P-6m2 MoP(10-11) on C2/m HgCdO2(11-1) was studied in r2SCAN+rVV10 with HSE06 band edges (remark: this method failed a lab check: a barrier's change between two metals on one substrate), where its φBn equals -0.123 eV and its φBp equals 1.97 eV. a film of ruthenium(10-10) on lithium hydride (100) was studied in r2SCAN+rVV10 with HSE06 band edges (remark: this method failed a lab check: a barrier's change between two metals on one substrate), where its φBn equals 1.10 eV and its φBp equals 2.86 eV. a film of zinc(0001) on zinc silicon nitride (100) was studied in r2SCAN+rVV10 with HSE06 band edges (remark: this method failed a lab check: a barrier's change between two metals on one substrate), where its φBn equals 2.44 eV and its φBp equals 2.44 eV. Within r2SCAN with HSE06 band edges, copper in contact with InGaAs2(110) (remark: this method failed a lab check: a barrier's change between two contacts on one III–V crystal; this method failed a lab check: a barrier's change between two nitrides or other such compounds on Si or Ge) is found to have a φBn of 0.0106 eV and a φBp of 0.508 eV. Y3Si5 on Si(001) was studied in r2SCAN with HSE06 band edges, where its φBn equals 0.289 eV and its φBp equals 0.830 eV. Within r2SCAN+rVV10 with HSE06 band edges, Im-3m Fe(110) on Fm-3m CaO(100), fit 2 (remark: this method failed a lab check: a barrier's change between two metals on one substrate) is found to have a φBn of 2.72 eV and a φBp of 2.59 eV. a film of PdCoO2(0001) on tungsten diselenide (0001) was studied in r2SCAN+rVV10 with HSE06 band edges (remark: this method failed a lab check: a barrier's change between two metals on one substrate), where its φBn equals 0.517 eV and its φBp equals 0.899 eV. Within r2SCAN+rVV10 with HSE06 band edges, a film of iridium(110) on BaSiN2(010) (remark: this method failed a lab check: a barrier's change between two metals on one substrate) is found to have a φBn of 2.27 eV and a φBp of 1.87 eV. hafnium nitride in contact with germanium(001) was studied in r2SCAN with HSE06 band edges (remark: this method failed a lab check: a barrier's change between two nitrides or other such compounds on Si or Ge), where its φBn equals 0.543 eV and its φBp equals 0.110 eV. a film of LaCd(100) on strontium oxide (100) was studied in r2SCAN+rVV10 with HSE06 band edges (remark: this method failed a lab check: a barrier's change between two metals on one substrate), where its φBn equals 1.69 eV and its φBp equals 3.08 eV. titanium aluminide in contact with cadmium selenide (0001) was studied in r2SCAN with HSE06 band edges (remark: this method failed a lab check: a barrier's change between two contacts on one III–V crystal; this method failed a lab check: a barrier's change between two nitrides or other such compounds on Si or Ge), where its φBn equals -0.247 eV and its φBp equals 1.66 eV. Within r2SCAN+rVV10 with HSE06 band edges, a film of silver(100) on aluminum nitride (10-10) (remark: this method failed a lab check: a barrier's change between two metals on one substrate) is found to have a φBn of 3.18 eV and a φBp of 2.47 eV. a film of Ir4Si5(001) on magnesium bromide (0001) was studied in r2SCAN+rVV10 with HSE06 band edges (remark: this method failed a lab check: a barrier's change between two metals on one substrate), where its φBn equals 1.73 eV and its φBp equals 3.73 eV. single-layer zirconium nitride chloride supported on titanium carbide (100) was studied in r2SCAN+rVV10 with HSE06 band edges (remark: this method failed a lab check: a barrier's change between two contacts, against spectra), where its φBn equals 0.213 eV and its φBp equals 2.67 eV. potassium in contact with germanium(110) was studied in r2SCAN with HSE06 band edges, where its φBn equals 0.652 eV and its φBp equals 0.000242 eV. Within r2SCAN+rVV10 with HSE06 band edges, a film of ytterbium(110) on strontium oxide (100), fit 2 (remark: this method failed a lab check: a barrier's change between two metals on one substrate) is found to have a φBn of 0.321 eV and a φBp of 4.45 eV. Within r2SCAN with HSE06 band edges, gadolinium in contact with gallium phosphide (110) (remark: this method failed a lab check: a barrier's change between two contacts on one III–V crystal; this method failed a lab check: a barrier's change between two nitrides or other such compounds on Si or Ge; 4f levels left out) is found to have a φBn of 0.987 eV and a φBp of 1.25 eV. Within r2SCAN with HSE06 band edges, C49-TiSi2 in contact with zinc telluride (110) (remark: this method failed a lab check: a barrier's change between two contacts on one III–V crystal; this method failed a lab check: a barrier's change between two nitrides or other such compounds on Si or Ge) is found to have a φBn of 1.17 eV and a φBp of 0.789 eV. a film of trititanium aluminide (0001) on beryllium telluride (110) was studied in r2SCAN+rVV10 with HSE06 band edges (remark: this method failed a lab check: a barrier's change between two metals on one substrate), where its φBn equals 1.11 eV and its φBp equals 1.27 eV. a film of tantalum dioxide (100) on magnesium oxide (100) was studied in r2SCAN+rVV10 with HSE06 band edges (remark: this method failed a lab check: a barrier's change between two metals on one substrate), where its φBn equals 2.90 eV and its φBp equals 3.79 eV. a film of aluminum(110) on calcium iodide (0001) was studied in r2SCAN+rVV10 with HSE06 band edges (remark: this method failed a lab check: a barrier's change between two metals on one substrate), where its φBn equals 1.29 eV and its φBp equals 2.99 eV. Within r2SCAN+rVV10 with HSE06 band edges, Fm-3m TiN(100) on Pnma YAlO3(001) (remark: this method failed a lab check: a barrier's change between two metals on one substrate) is found to have a φBn of 2.75 eV and a φBp of 4.61 eV. Within r2SCAN+rVV10 with HSE06 band edges, the platinum(111)–corundum-structured indium oxide (0001) interface is found to have a φBn of 0.712 eV. Within r2SCAN with HSE06 band edges, Ti2AlN on ZnS(001) (remark: this method failed a lab check: a barrier's change between two contacts on one III–V crystal; this method failed a lab check: a barrier's change between two nitrides or other such compounds on Si or Ge) is found to have a φBn of 0.818 eV and a φBp of 2.54 eV. Within r2SCAN with HSE06 band edges, Er on Ga2AsSb(001) (remark: this method failed a lab check: a barrier's change between two contacts on one III–V crystal; this method failed a lab check: a barrier's change between two nitrides or other such compounds on Si or Ge; 4f levels left out) is found to have a φBn of 0.112 eV and a φBp of 0.299 eV. P42/n Nb3Si(110) on Pnnm RuP2(010) was studied in r2SCAN+rVV10 with HSE06 band edges (remark: this method failed a lab check: a barrier's change between two metals on one substrate), where its φBn equals -0.0442 eV and its φBp equals 1.09 eV. the tantalum(110)–corundum-structured alumina(01−12) interface was studied in r2SCAN+rVV10 with HSE06 band edges, where its φBn equals 3.57 eV. Within r2SCAN with HSE06 band edges, Hf on CdSe(10-10) (remark: this method failed a lab check: a barrier's change between two contacts on one III–V crystal; this method failed a lab check: a barrier's change between two nitrides or other such compounds on Si or Ge) is found to have a φBn of 0.0826 eV and a φBp of 1.33 eV. a film of PtCoO2(0001) on potassium telluride (111) was studied in r2SCAN+rVV10 with HSE06 band edges (remark: this method failed a lab check: a barrier's change between two metals on one substrate), where its φBn equals -0.137 eV and its φBp equals 2.92 eV. Within r2SCAN+rVV10 with HSE06 band edges, single-layer antimony telluride supported on thallium(0001) (remark: this method failed a lab check: a barrier's change between two contacts, against spectra) is found to have a φBn of -0.329 eV and a φBp of 1.06 eV. hafnium carbide in contact with boron arsenide (110) was studied in r2SCAN with HSE06 band edges (remark: this method failed a lab check: a barrier's change between two contacts on one III–V crystal; this method failed a lab check: a barrier's change between two nitrides or other such compounds on Si or Ge), where its φBn equals 1.43 eV and its φBp equals 0.329 eV. Pm-3m ScPt3(100) on F-43m ZnTe(100) was studied in r2SCAN+rVV10 with HSE06 band edges (remark: this method failed a lab check: a barrier's change between two metals on one substrate), where its φBn equals 1.73 eV and its φBp equals 0.305 eV.